We ran DFT (LDA) on TiO2 anatase ((112) film at -0.5% biaxial strain, space group C2/c, the ideal anatase cell's axes a ≤ b) (remark: the same calculation in PBEsol on the r2SCAN+rVV10 structure missed its lab check) and found that its optical permittivity along a is 6.90, its optical permittivity along b is 6.90 and its optical permittivity along c is 6.28.
We ran r2SCAN+rVV10 on rutile TiO2 with 1 Al for Ti and 1 F for O in 8 formula units (lowest arrangement found, (110) film at -2% biaxial strain, space group Cm, the ideal rutile cell's axes a ≤ b) (remark: not checked against measurements; from finite fields, so perhaps 2-3% low) and found that its optical permittivity along a is 5.39, its optical permittivity along b is 5.39 and its optical permittivity along c is 6.29.
When (La, N) co-substituted perovskite SrHfO3 (1 La on Sr sites and 1 N on O sites per 8 formula units) (lowest arrangement found, stress-free, space group Pm, pseudocubic axes a ≤ b ≤ c) is calculated with DFT (PBEsol) (remark: the same calculation in PBEsol on the r2SCAN+rVV10 structure missed its lab check), the optical permittivity along a is 4.64, the optical permittivity along b is 4.63 and the optical permittivity along c is 4.71.
We ran PBEsol on r2SCAN+rVV10 geometries on a periodic stack of TiO2 and SnO2 (110) layers sharing one rutile lattice (2 and 1 cation planes in turn, stress-free, space group P2/m, the ideal rutile cell's axes a ≤ b) (remark: this method missed its lab check; the rutile cell can't hold a distortion that may lower it) and found that its optical permittivity along a is 5.70, its optical permittivity along b is 5.63 and its optical permittivity along c is 6.99.
We ran PBEsol on r2SCAN+rVV10 geometries on a (111) superlattice of rock-salt MgO and BeO (4 and 2 cation planes in turn, stress-free, space group P1, pseudocubic axes a ≤ b ≤ c) (remark: this method missed its lab check; the rock-salt cell is partly reconstructed; functionals give different space groups) and found that its optical permittivity along a is 3.17, its optical permittivity along b is 3.17 and its optical permittivity along c is 3.17.
When perovskite SrTiO3 with 1 Zr for Ti in 4 formula units ((111) film at +2% biaxial strain, space group P1, pseudocubic axes a ≤ b ≤ c) is calculated with PBEsol on r2SCAN+rVV10 geometries (remark: this method missed its lab check; for one orientation of the dopants), the optical permittivity along a is 5.48, the optical permittivity along b is 5.52 and the optical permittivity along c is 5.40.
We ran DFT (PBEsol) on (La, Al) co-substituted perovskite SrTiO3 (1 La on Sr sites and 1 Al on Ti sites per 4 formula units) (lowest arrangement found, (111) film clamped to the lattice of SrRuO3, space group P1, pseudocubic axes a ≤ b ≤ c) (remark: the same calculation in PBEsol on the r2SCAN+rVV10 structure missed its lab check; for one orientation of the dopants) and found that its optical permittivity along a is 5.64, its optical permittivity along b is 5.73 and its optical permittivity along c is 5.72.
When anatase TiO2 co-doped with 1 Dy substituting for Ti and 1 interstitial H per 8 formula units (lowest arrangement found, stress-free, space group P1, the ideal anatase cell's axes a ≤ b) is calculated with DFT (LDA) (remark: the same calculation in PBEsol on the r2SCAN+rVV10 structure missed its lab check), the optical permittivity along a is 5.95, the optical permittivity along b is 6.32 and the optical permittivity along c is 5.68.